Formula	Space group	System	Method	Remark	Result
Cu2O(100) model of the Cu native oxide, with 5.6 bridging OH sites per nm²	-	reaction [C4H9S]* + MoCl5 → Cl* + [C4H9S]MoCl4 at a full inhibitor layer of butanethiol (bound by BuSH + OH* → C4H9S* + H2O; 5.6 per nm²), 1.43 nm² periodic slab model	rev-vdW-DF2//r2SCAN+rVV10	not checked against measurements; a higher saddle may lie on the way; a surface atom is drawn up, over an unknown barrier; from a constrained structure, not a true saddle; includes a rearrangement of the surface; the adsorbed precursor is ionized, so this holds only at about one per cell; the top may be a constrained point on the way into the layer	reaction barrier from the adsorbed state 2.98 eV
W	Im-3m	step along [001] on the (110) surface, unreconstructed monolayer-high step modeled by a (310) vicinal slab with 4.5 Å terraces, at the W site having 8 neighbors within a radius of 3.28 Å	DFT-PBEsol	-	z − z_bulk (z along the outward normal of the vicinal surface) -0.20 Å; average relative bond-length change Δd/d_bulk -3.0 %; occupied d-band center relative to the Fermi level -2.28 eV
wurtzite GaN	P63mc	vacancy of Ga next to a vacancy of N, net spin 1 μB at charge +3 and 2 μB at charge +2	DFT-HSE06	the spin is unsure; may be a broken-symmetry spin state; such values missed their lab check	0 K emission peak width (FWHM) for capture of a CBM electron by the +3 charge state 0.31 eV
K–Ba pair (neutral atoms, isolated)	-	ΔE = E_pair − ΣE_atom, lowest electronic state identified	scalar-relativistic MP2	not checked against measurements	interatomic potential at 2.6 Å 2.452 eV; interatomic potential at 2.8 Å 1.826 eV; interatomic potential at 3 Å 1.393 eV; interatomic potential at 3.25 Å 0.849 eV; interatomic potential at 3.5 Å 0.466 eV; interatomic potential at 3.75 Å 0.238 eV
an extra P atom in amorphous W2N	-	relaxed from the largest voids, mean over sites	PBEsol on r2SCAN geometries	not checked against measurements; a learned potential made the glass; the glass settled further at some sites	solution energy with respect to elemental bulk P -1.03 eV
zircon-type HfSiO4	-	point defect P_Si, total spin moment of 0 μB in the -1 charge state and 1 μB in the -2 charge state	HISS	it has rearranged away from the named sites; one charge is never the lowest (negative U); such values missed their lab check	relaxation energy in charge state -1, from the equilibrium geometry of charge state -2 2.70 eV; electron–phonon coupling strength (Huang–Rhys factor) in charge state -1, from the geometry of charge state -2 61; 1D effective phonon energy ħΩ, charge -1, -1/-2 CCD 42 meV; 1D effective phonon energy ħΩ, charge -2, -1/-2 CCD 42 meV; emission linewidth at 0 K for hole capture by the -2 charge state 0.69 eV
gas-phase protolysis Pt(acac)2 + HCl → Pt(acac)Cl + Hacac	-	Hacac: acetylacetone (enol), acac: acetylacetonate	ωB97X-D3(BJ)	-	Pt–O bond distance (reacting bond, first reactant) 1.99 Å; MBO of the reacting Pt–O bond in reactant 1 1.21; Hirshfeld charge q_Pt in reactant 1 0.34 e; bond distance d(H–Cl) (reactant 2, reacting bond) 1.28 Å; Mayer bond index for the H-Cl bond that reacts in the second reactant 0.99
hydrogenated amorphous silicon carbonitride (SiCN:H) with 21% H (modelled as Si46N32C26H28)	-	one CH4 molecule, at one cell's lowest site, centred 2.3 Å from the nearest atom of the undisturbed glass, closest contact H to H 1.98 Å	PBE0-D3(BJ) on r2SCAN+rVV10 geometries	not checked against measurements; the glass is a bond-switching model; for the intact gas, which may also react with the glass	dissolution energy (referenced to the free gas, negative if favorable) -0.20 eV